Calculations on a fluorine interstitial defect in CoSi₂ (cobalt disilicide) (Fm-3m, cubic) (HF and H₂ partial pressures of 1 bar each, compound formation neglected) with RPBE on rescaled r²SCAN geometries (remark: not checked against measurements) yield a base-10 logarithm of the solid solubility of fluorine at 100 °C in atoms per matrix atom of -35.4, a base-10 logarithm of the solid solubility of fluorine at 400 °C in atoms per matrix atom of -21.0 and a base-10 logarithm of the solid solubility of fluorine at 800 °C in atoms per matrix atom of -14.3.
Calculations on a fluorine interstitial defect in NiSi₂ (nickel disilicide) (Fm-3m, cubic) (HF and H₂ partial pressures of 1 bar each, compound formation neglected) with r²SCAN+rVV10 on rescaled r²SCAN geometries (remark: not checked against measurements) yield a base-10 logarithm of the solid solubility of fluorine at 100 °C in atoms per matrix atom of -36.1, a base-10 logarithm of the solid solubility of fluorine at 400 °C in atoms per matrix atom of -22.0 and a base-10 logarithm of the solid solubility of fluorine at 800 °C in atoms per matrix atom of -15.4.
With RPBE on rescaled r²SCAN geometries, we obtain for vacancy-trapped fluorine in Re (rhenium) (P6₃/mmc, hexagonal) (exposed to HF and H₂ at 1 bar each, equilibrium vacancy population, compound formation suppressed) (remark: not checked against measurements) a base-10 logarithm of the solid solubility of fluorine at 100 °C in atoms per matrix atom of -67.1, a base-10 logarithm of the solid solubility of fluorine at 400 °C in atoms per matrix atom of -39.2 and a base-10 logarithm of the solid solubility of fluorine at 800 °C in atoms per matrix atom of -26.1.
With r²SCAN+rVV10 on rescaled r²SCAN geometries, we obtain for a fluorine interstitial defect in W₂C (ditungsten carbide) (P-31m, trigonal) (HF and H₂ partial pressures of 1 bar each, compound formation neglected) (remark: not checked against measurements) a base-10 logarithm of the solid solubility of fluorine at 100 °C in atoms per matrix atom of -39.7, a base-10 logarithm of the solid solubility of fluorine at 400 °C in atoms per matrix atom of -24.1 and a base-10 logarithm of the solid solubility of fluorine at 800 °C in atoms per matrix atom of -16.7.